Calculated properties

scalar-relativistic r2SCAN gives an isolated S⁰–Ga⁰ atom pair (lowest electronic state found, relative to the separated-atom limit) (remark: not checked against measurements) a pair potential V(r) at r = 0.5 Å of 971.3 eV, a pair potential V(r) at r = 0.6 Å of 539.4 eV, a pair potential V(r) at r = 0.7 Å of 301.5 eV, a pair potential V(r) at r = 0.8 Å of 177.6 eV, a pair potential V(r) at r = 0.9 Å of 110.1 eV and a pair potential V(r) at r = 1 Å of 70.37 eV.

scalar-relativistic r2SCAN gives an isolated B⁰–Na⁰ atom pair (lowest electronic state found, relative to the separated-atom limit) (remark: not checked against measurements) a pair potential V(r) at r = 0.05 Å of 11363.5 eV, a pair potential V(r) at r = 0.07 Å of 7278.4 eV, a pair potential V(r) at r = 0.1 Å of 4359.4 eV, a pair potential V(r) at r = 0.125 Å of 3068.7 eV, a pair potential V(r) at r = 0.15 Å of 2256.6 eV and a pair potential V(r) at r = 0.2 Å of 1343.4 eV.